Simulation summary

At the PBEsol level, Ba2 O6 Ti1 Zr1 [Fm-3m, No. 225] (at a pressure of 6 GPa) shows a ΔH relative to Pmm2 of -18.08 meV/atom.